DFT results

Within ωB97X-D3(BJ), gaseous AlCl2(OSiH3)⁻ (doublet, anion of: dichloro(siloxo)aluminium) is found to have an Al Hirshfeld charge of 0.17 e, a charge on each chlorine atom by Hirshfeld partitioning of -0.36 e, a Hirshfeld charge on the siloxo ligand of -0.46 e, an integrated spin density on the Al atom (Hirshfeld partitioning) of 0.78, an unpaired spin population on each chlorine from Hirshfeld analysis of 0.08 and a Hirshfeld spin population on the siloxo ligand of 0.06.

Within hybrid DFT (HSE06), As on Si's site next to B on Si's site in alpha-quartz SiO2 (space group P3221) (charge -1, spin 1/2, about C1 symmetry, nucleus: O with 1 B at 1.46 Å and 1 Si at 1.60 Å, 3.9 Å from the atom with the most spin) (remark: this charge is never the stable one) is found to have a ¹⁷O principal hyperfine coupling constant (smallest in magnitude) of -0.22 MHz, an intermediate-magnitude principal value of the ¹⁷O hyperfine tensor of -0.33 MHz, an oxygen-17 hyperfine interaction tensor eigenvalue farthest from zero of -15.1 MHz and a core contribution to the ¹⁷O Fermi contact term of 3.98 MHz.

TaHF4 adsorbed on the Al-terminated Al3Ta(110) surface was studied in RPBE//rev-vdW-DF2 (remark: the same calculation in rev-vdW-DF2 missed its lab check), where its formation energy relative to Ta(s), HF(g) and H2(g) equals -5.06 eV.

a free-standing (001) film of 6 cation layers cut from monoclinic (P21/c) HfO2 (with 1 HCl taken up on each face per 26 Å² cell) was studied in PBEsol on r2SCAN+rVV10 geometries (remark: not checked against measurements; sensitive to the arrangement of H), where its magnitude of the vacuum-level step across the film equals 0.00 eV.

the dissociation of adsorbed CH3NH2 into adsorbed CH2NH2 and H on Mo(110) was studied in rev-vdW-DF2 (remark: this method missed its lab check), where its activation energy from the adsorbed reactant equals 0.70 eV and its Ea,app (from the gas-phase reactant) equals -0.59 eV.

Within LAK ΔSCF on r2SCAN geometries, an In atom (with a share of the trapped electrons; neighbours O at 2.17, 2.19, 2.26, 2.37 and 2.55 Å; nearest metal Ga at 2.79 Å; 3.07 Å from the defect) at interstitial H (charge -1; as a hydroxyl; nearest metals Ga at 2.6 Å, Zn at 2.6 Å, Zn at 2.8 Å, In at 2.9 Å and In at 3.1 Å) in a-InGaZnO4 (remark: not checked against measurements; a learned potential made the glass; metals trap two of the electrons, and in HSE06 such forms are almost never as stable as charge +1; without the cell's charged background, about 0.2 eV higher per unit of positive charge) is found to have an In 3d chemical shift in binding energy, referenced to the average of all In sites in the defect-free film of 0.00 eV.

Within r2SCAN+rVV10, a full inhibitor layer of 1,2-ethanedithiol (bound by ethanedithiol + OH* → C2H5S2* + H2O) on amorphous Al2O3 with 7.2 OH per 100 Å² of surface (surface cell area 1.11 nm², 2.7 molecules nm⁻²) (remark: this method missed its lab check on layers' densities and losses; one patch of a glass that a learned potential made; the full layer is unfavourable at 200 °C and 100 Pa; the slab has a lower form) is found to have a mean per-molecule reaction energy (ΔE) of -0.12 eV and a reaction energy of re-inserting the least stable molecule into the layer of 0.14 eV.

Within transition-state theory on ωB97M(2)//PBE0-D3(BJ), the gas-phase reaction ZrCl3(NHEt) → ZrCl3(NH2) + C2H4 (remark: not checked against measurements) is found to have a log10 of the first-order rate coefficient at the high-pressure limit, in s⁻¹, at 200 °C of -20.7, a log10 of the first-order rate coefficient at the high-pressure limit, in s⁻¹, at 300 °C of -14.7 and a log10 of the first-order rate coefficient at the high-pressure limit, in s⁻¹, at 400 °C of -10.4.

Within harmonic transition-state theory on r2SCAN+rVV10//rev-vdW-DF2, the splitting of surface-bound Ta(HF)(NH)F into surface-bound Ta(NH)F and HF on the nitrogen-terminated (10-11) face of the epsilon phase of TaN (remark: the same calculation in rev-vdW-DF2 missed its lab check on barriers; freeing the products takes more than this barrier; a reactant or product has no intact minimum) is found to have a log10 of the forward rate constant in s⁻¹ at 200 °C of 7.5, a log10 of the forward rate constant in s⁻¹ at 300 °C of 8.5 and a log10 of the forward rate constant in s⁻¹ at 400 °C of 9.3.

Within r2SCAN+rVV10//rev-vdW-DF2, the dissociation of adsorbed CH3C(C)C(CH2)CH3 into adsorbed CH3C(CH2)C(C)CH2 and H on Ru(10-15) (remark: not checked against measurements) is found to have a reaction energy with each species adsorbed separately of -0.47 eV.

gaseous ZnEt2(SMe2) (name: (dimethyl sulfide)diethylzinc) was studied in ωB97M-V//ωB97X-D3(BJ), where its C 2p AO contribution to the ionized MO (vertical ionization) equals 79 %, its H 1s AO contribution to the ionized MO (vertical ionization) equals 10 %, its C 2s AO contribution to the ionized MO (vertical ionization) equals 6 %, its share of the vertical-ionization hole orbital not accounted for by the isolated atoms' occupied shells equals 5 % and its rms radius of the hole orbital for vertical ionization equals 2.3 Å.

A neutral Si atom on Ge's site in Cl-terminated Ge(001)-(2×1) (1.28 nm² surface cell) was studied in r2SCAN+rVV10, where its avg. Si-host bond length (top atomic layer) equals 2.42 Å, its mean Si–host bond distance with Si in the 2nd atomic layer equals 2.41 Å, its mean length of the Si atom's bonds to the host (in the third atomic layer (between the dimer rows)) equals 2.42 Å, its mean length of the Si atom's bonds to the host (in the third atomic layer (under a dimer row)) equals 2.40 Å, its mean length of the Si atom's bonds to the host (in the fourth atomic layer (between the dimer rows)) equals 2.43 Å and its mean length of the Si atom's bonds to the host (in the fourth atomic layer (under a dimer row)) equals 2.39 Å.

the aqueous half-reaction [PtCl2(OH)2(H2O)2] + 2 H⁺ + 2 e⁻ ⇌ [PtCl2(H2O)2] + 2 H2O was studied in PBE0-D3(BJ)/SMD//B3LYP-D4 with no outer waters (remark: the same calculation in ωB97M-V/SMD missed its lab check; the method's mean absolute error on like measurements is 0.38 V), where its standard reduction potential vs. SHE equals 1.18 V.

Within DFT (PBEsol), perovskite BaTiO3 (stress-free, space group R3m, pseudocubic axes a ≤ b ≤ c) (remark: not checked against measurements) is found to have an average inter-octahedral bond angle at the shared anions of 172.4 deg and a largest cell-angle deviation Δθ_max from 90° of 0.1 deg.

Within rev-vdW-DF2, Rh_2 supported on β-Si3N4 (10-10) with 4.5 NH2 per nm² and 4.5 NH per nm² (prior to any reaction with the substrate) (remark: the same calculation in r2SCAN+rVV10 missed its lab check; may include a change of the surface itself; an atom lies within the surface) is found to have an energy of the heaped or upright form less the flat-lying form of -0.37 eV.

Within scalar-relativistic r2SCAN, an isolated pair of neutral Al and I atoms (lowest electronic state found) is found to have an E(next) − E(lowest) for the electron configurations found at R = 0.4 Å of 0.04 eV, an E(next) − E(lowest) for the electron configurations found at R = 0.5 Å of 0.05 eV, an E(next) − E(lowest) for the electron configurations found at R = 0.6 Å of 0.84 eV, an E(next) − E(lowest) for the electron configurations found at R = 0.7 Å of 0.87 eV, an E(next) − E(lowest) for the electron configurations found at R = 0.8 Å of 0.47 eV and an E(next) − E(lowest) for the electron configurations found at R = 0.9 Å of 0.49 eV.

gaseous AsH2Cl (name: chloroarsine) was studied in binary-encounter-Bethe (BEB) theory on Hartree-Fock orbitals with an ωB97M-V threshold (remark: not checked against measurements), where its k_ion (Maxwellian electrons, kBT = 2 eV) equals 2e-16 m³/s, its k_ion (Maxwellian electrons, kBT = 3 eV) equals 1.7e-15 m³/s, its k_ion (Maxwellian electrons, kBT = 5 eV) equals 1.2e-14 m³/s and its k_ion (Maxwellian electrons, kBT = 10 eV) equals 5.9e-14 m³/s.

Within hybrid DFT (HSE06), wurtzite Al0.67Sc0.33N alloyed with Si at 4.17% of the metal sites and C at 4.17% of the non-metal sites (fully relaxed, single Al30Sc16Si2C2N46 SQS, single domain) (remark: not checked against measurements) is found to have a stress-form piezoelectric constant (e33) of 2.50 C/m2, a stress-form piezoelectric constant (e31) of -0.73 C/m2, a stress-form piezoelectric constant (e15) of -0.23 C/m2 and an e31,eff of a substrate-clamped thin film of -2.24 C/m2.

an isolated pair of neutral Mg and Cl atoms (lowest electronic state found) was studied in scalar-relativistic r2SCAN, where its ε_HOMO(R = 0.125 Å) equals -4.13 eV, its ε_HOMO(R = 0.15 Å) equals -4.50 eV, its ε_HOMO(R = 0.2 Å) equals -5.03 eV, its ε_HOMO(R = 0.25 Å) equals -5.30 eV, its ε_HOMO(R = 0.3 Å) equals -4.21 eV and its ε_HOMO(R = 0.35 Å) equals -5.34 eV.

Within PBE0-D3(BJ)//ωB97X-D3(BJ), the gas-phase dissociative ionization e⁻ + GeMe2(iPr) → GeMe2⁺ + iPr + 2 e⁻ (remark: not checked against measurements) is found to have a thermodynamic energy threshold E_thr at 0 K of 9.51 eV.

Within DFT (PBEsol), iron-doped Hf0.5Zr0.5O2 in the polar Pca2_1 phase, Fe on 12.5% of cation sites with compensating V_O on 3.12% of O sites (fully relaxed, one Hf14Zr14Fe4O62 special quasirandom structure (SQS), single-domain, x_1 along the long axis and x_3 along P, with P referenced to fluorite) (remark: not checked against measurements) is found to have an elastic constant C44 of 68 GPa, an elastic constant C55 of 50 GPa and an elastic constant C66 of 83 GPa.

an isolated pair of neutral Tc and Bi atoms (lowest electronic state found, relative to the separate atoms) was studied in scalar-relativistic Hartree-Fock (remark: not checked against measurements; lacks spin-orbit coupling, which matters here), where its interatomic potential at 1.2 Å equals 140.6 eV, its interatomic potential at 1.3 Å equals 96.23 eV, its interatomic potential at 1.4 Å equals 66.53 eV, its interatomic potential at 1.5 Å equals 45.56 eV, its interatomic potential at 1.6 Å equals 30.91 eV and its interatomic potential at 1.8 Å equals 14.45 eV.

The reaction Si-CH3 + HF → Si-F + CH4 of one molecule with one Si-CH3 bond in organosilicate glass (SiCOH) in porous form (methyl:Si = 2:3, cell formula Si27C18O45H54) (at one 1.84 Å bond picked for a low transition state, with the attacked Si bonded to O at 1.62, O at 1.62, O at 1.63 and C at 1.84 Å, and the leaving C to H at 1.09, H at 1.09, H at 1.10 and Si at 1.84 Å at angles of 110°, 111° and 111° to the bond, before the molecule comes) was studied in r2SCAN+rVV10 (remark: the glass is a bond-switching model), where its QTAIM charge of the attacked Si center equals 3.15 e and its net Bader charge on the departing C equals -0.75 e.

Within optB88-vdW//rev-vdW-DF2, TiHCl3 adsorbed on Al-terminated γ-TiAl(110) (remark: the same calculation in rev-vdW-DF2 missed its lab check) is found to have a formation energy relative to Ti(s), HCl(g) and H2(g) of -6.24 eV.